Computed values

r2SCAN on HSE06 geometries run on monoclinic zirconium(IV) oxide (P2_1/c, No. 14), Co-for-Zr substitution, charge +1, spin 2, about C1 symmetry, nucleus: O with 1 Co at 2.02 Å and 3 Zr at 2.17 to 2.51 Å, 2.02 Å from the atom with the most spin (remark: a lower, rearranged state exists; the ground state is unsure) finished: quadrupole coupling eQVzz/h of ¹⁷O = -4.45 MHz, net spin on the atom (in its Voronoi cell) = 0.007 electrons
r2SCAN on HSE06 geometries run on rutile titanium(IV) oxide (P4_2/mnm, No. 136), Mo-for-Ti substitution, charge -1, spin 3/2, about D2h symmetry, nucleus: O with 2 Ti at 1.91 Å and 1 Mo at 2.05 Å, 2.05 Å from the atom with the most spin, mean of 2 alike finished: quadrupole coupling eQVzz/h of ¹⁷O = -1.49 MHz, net spin on the atom (in its Voronoi cell) = 0.046 electrons
PBEsol on HSE06 geometries run on HfO2 (Pca21), interstitial O next to interstitial O, charge +1, spin 1/2, about C1 symmetry, nucleus: O with 1 O at 1.32 Å and 2 Hf at 2.15 to 2.18 Å, part of the defect and with the most spin (remark: this charge is never the stable one; the electron may be partly the host's own; the sign means little, as η is near 1) finished: quadrupole coupling eQVzz/h of ¹⁷O = 10.5 MHz
r2SCAN on HSE06 geometries run on wurtzite ZnO (P63mc), Te on O's site, charge +1, spin 1/2, about C1 symmetry, nucleus: O with 4 Zn at 1.94 to 2.00 Å, 3.21 Å from the atom with the most spin finished: quadrupole coupling eQVzz/h of ¹⁷O = -1.59 MHz, net spin on the atom (in its Voronoi cell) = 0.059 electrons
r2SCAN on HSE06 geometries run on corundum (aluminum(III) oxide), interstitial Au, charge 0, spin 1/2, about C1 symmetry, nucleus: O with 3 Al at 1.80 to 1.90 Å and 1 Au at 2.19 Å, 2.19 Å from the atom with the most spin (remark: this charge is never the stable one) finished: quadrupole coupling eQVzz/h of ¹⁷O = -1.58 MHz, net spin on the atom (in its Voronoi cell) = 0.129 electrons
r2SCAN on HSE06 geometries run on beta-gallium sesquioxide (C2/m, No. 12), Fe-for-Ga substitution neighboring a Zn-for-Ga substitution, charge -1, spin 5/2, on the Ga site with 4 O at a mean 1.84 Å and the Ga site with 6 O at a mean 2.00 Å, about C1 symmetry, nucleus: O with 2 Ga at 1.83 Å and 1 Fe at 1.97 Å, 1.97 Å from the atom with the most spin finished: quadrupole coupling eQVzz/h of ¹⁷O = 5.75 MHz, net spin on the atom (in its Voronoi cell) = 0.114 electrons
HSE06 run on hafnium zirconate (Pc, No. 7), Si-for-Hf substitution neighboring interstitial H, polar orthorhombic phase, Hf and Zr in alternate (001) planes, charge 0, spin 1/2, about C1 symmetry, nucleus: O with 1 Si at 1.64 Å, 1 Hf at 2.21 Å and 1 Zr at 2.22 Å, 1.64 Å from the atom with the most spin (remark: this charge is never the stable one; the sign means little, as η is near 1) finished: quadrupole coupling eQVzz/h of ¹⁷O = -2.94 MHz, field-gradient asymmetry η = 0.97
r2SCAN on HSE06 geometries run on alpha-quartz silicon(IV) oxide, Hf-for-Si substitution neighboring a N-for-O substitution, charge +1, spin 1, about C1 symmetry, nucleus: O with 1 Si at 1.61 Å and 1 Hf at 1.91 Å, 2.78 Å from the atom with the most spin finished: quadrupole coupling eQVzz/h of ¹⁷O = -2.42 MHz, net spin on the atom (in its Voronoi cell) = 0.026 electrons
r2SCAN on HSE06 geometries run on magnesium monoxide, Ti-for-Mg substitution neighboring a missing Mg atom, charge -2, spin 1, about C2v symmetry, nucleus: O with 5 Mg at 1.98 to 2.05 Å, 3.65 Å from the atom with the most spin, mean of 2 alike finished: quadrupole coupling eQVzz/h of ¹⁷O = 1.41 MHz, net spin on the atom (in its Voronoi cell) = 0.001 electrons
r2SCAN on HSE06 geometries run on rutile germanium(IV) oxide, Au-for-Ge substitution, charge 0, spin 1/2, about C2h symmetry, nucleus: O with 2 Ge at 1.87 to 1.92 Å and 1 Au at 1.96 Å, 1.96 Å from the atom with the most spin, mean of 2 alike finished: quadrupole coupling eQVzz/h of ¹⁷O = 10.3 MHz, net spin on the atom (in its Voronoi cell) = 0.008 electrons
r2SCAN on HSE06 geometries run on HfSiO4 (I41/amd), La on Hf's site next to La on Hf's site, charge 0, spin 1, about C1 symmetry, nucleus: O with 1 Si at 1.61 Å and 2 La at 2.35 to 2.39 Å, 5.57 Å from the atom with the most spin (remark: the defect's images may have set the spin's place) finished: quadrupole coupling eQVzz/h of ¹⁷O = -3.99 MHz, net spin on the atom (in its Voronoi cell) = 0.258 electrons
r2SCAN on HSE06 geometries run on bixbyite In2O3 (Ia-3), Mg on In's site next to Mo on In's site, charge +1, spin 1/2, on the In site with 6 O at a mean 2.18 Å and the In site with 6 O at a mean 2.19 Å, about C1 symmetry, nucleus: O with 1 Mo at 1.97 Å and 3 In at 2.27 to 2.36 Å, 1.97 Å from the atom with the most spin finished: quadrupole coupling eQVzz/h of ¹⁷O = 2.23 MHz, net spin on the atom (in its Voronoi cell) = 0.044 electrons